Simulation summary

VSn (P6/mmm), -1% biaxial strain in the (10-10) plane / DFT-PBEsol / atomic volume 19 Å3/atom
Fe5Si (P-62m) / DFT-PBEsol / lattice parameter along the a axis 4.223 Å / c-axis lattice parameter 3.966 Å / calculated density 8.329 g/cm3 / average nearest-neighbor distance ⟨d_NN⟩ 2.429 Å / min. Si–1NN distance 2.428 Å / longest Si–neighbour distance in the first coordination sphere 2.438 Å
C26H8Cl2F14N2O4 (P-1) / HSE06+D3(BJ) / theoretical E_g 2.5 eV
tetragonal O4TiV (I-4m2) / DFT-PBEsol / net magnetic moment μ 0.2 μB/atom
monoclinic B3InN4 (Cm) / RPA@r²SCAN / heat of formation -0.7 eV/atom
monoclinic C4H6O4 (P21/c) / DSH / theoretical lowest direct band-gap energy E_dir 8.575 eV
tetragonal Co3FeZn4 (P4/mmm), +3% (001) biaxial strain / DFT-r2SCAN / lattice parameter along the a axis 2.693 Å / c-axis lattice parameter 13.77 Å / calculated density 8.213 g/cm3 / average nearest-neighbor distance ⟨d_NN⟩ 2.559 Å / min. Zn–1NN distance 2.547 Å / longest Zn–neighbour distance in the first coordination sphere 2.693 Å
tetragonal C4MoNb3 (I4/mmm) / DFT-r2SCAN / average DOS within approximately ±0.2 eV of the Fermi level 0.418 states/eV per atom / isotropic shear modulus μ (Hill approximation) 203.3 GPa / VRH Young's modulus 503.2 GPa / elastic tensor component C11 665.9 GPa / elastic tensor component C12 155.7 GPa / elastic tensor component C13 139.4 GPa
LiAgB2S4 (I-4) / GLLB-SC / hole effective mass m_h* harmonically averaged over directions 1.163 m_0
Nb3Mn5Co3Ga (P3m1) / PET-OMat-S (machine-learned potential) / bulk elastic modulus 188 GPa
tetragonal AlCu2Nb (P4/mmm) / OFR2 / heat of formation -0.1 eV/atom
monoclinic Cl6GaSb (C2) / DFT-r2SCAN / hole effective mass m_h* harmonically averaged over directions 2.972 m_0